Calculated properties

With band alignment (HSE06, as a correction to r²SCAN), we obtain for the AlGa2InO6(110) surface (C2/c) (remark: about 0.4 eV more on a face of like energy) a HSE06 valence band offset (hole barrier) from cubic SiC of 1.33 eV.